DFT results

- SbSe3 in P4/mmm: PET-OMat-S (machine-learned potential) volume 24.8 A^3/atom
- HfTi7N8 in P2/m: PET-OMAD-S (machine-learned potential) volume 9.6 A^3/atom
- rhombohedral LaSb$_{2}$FeO$_{6}$ in R3, No. 146, under 5 GPa: PET-OMat-S (machine-learned potential) volume 14.2 A^3/atom
- rhombohedral Cu$_{7}$InO$_{4}$ in R$\bar{3}$m, No. 166, under 2 GPa: DFT (PBE) volume 14.1 A^3/atom
- orthorhombic Al$_{3}$InSb$_{4}$ in Amm2, No. 38: PBEsol0 calculated minimum direct band gap 1.961 eV
- Hf4Al2CN in P-3m1, +1.5% biaxial strain in the (0001) plane, other dimensions held: DFT (r2SCAN) electronic density of states near the Fermi level (within about 0.2 eV) 0.339 states/eV per atom
- hexagonal Al$_{3}$Cu$_{3}$Co$_{2}$ in P$\bar{6}$m2, No. 187: MACE-MPA-0 (machine-learned potential) volume 13.2 A^3/atom
- alpha-MnTe in P63/mmc, +2.4% biaxial strain in the (0001) plane: DFT (PBE) relative change in the (0001) interplanar spacing -2.104 %
- TaRe in Cmmm, +1% uniaxial strain along [010]: DFT-LDA distance from tantalum to the furthest atom in its first coordination sphere 2.765 angstrom, mean transverse strain ε$_{trans}$ -0.290 %
- HfCd2 in Fd-3m: CHGNet 0.3.0 (machine-learned potential) isotropic aggregate V$_{P}$ 4.071 km/s, polycrystalline shear wave velocity 1.663 km/s, elastic Debye temperature θ$_{D}$ 202.7 K
- Ru4Pt in P-3m1, -1% biaxial strain in the (0001) plane: PET-OMat-S (machine-learned potential) strain energy per atom 5.347 meV/atom, average in-plane normal stress (+ tensile, − compressive) -6.166 GPa
- monoclinic TiZrHf$_{2}$N$_{4}$ in P2/m, No. 10, under biaxial strain of +1% in the (001) plane: optB88-vdW electronic density of states near the Fermi level (within about 0.2 eV) 0.395 states/eV per atom